First-principles data

underdense amorphous InGaZnO4 of density 5.53 g/cm³, O atom (neighbours Zn at 1.91 Å (which has 5 O), Zn at 1.95 Å (5 O), In at 2.19 Å (6 O), In at 2.49 Å (5 O)), defect-free quenched configuration #7, spectral broadening 1 eV, measured ZnO peak used as the energy calibration standard; LAK with a full core hole on r²SCAN geometries (remark: such values missed their lab check; a learned potential made the glass); oxygen K-edge XAS onset (0.25 Mb cross-section threshold): 531.48 eV; E_centroid (O K-edge XAS, 528–548 eV): 538.41 eV; X-ray absorption peak energy Ep (O K edge, 1st of 5 peaks): 532.8 eV; energy position of oxygen K-edge XANES peak 2 of 5: 534.5 eV; hν at O K-edge XAS peak 3 of 5: 537.3 eV; O K-edge XANES peak energy (peak 4 of 5): 541.5 eV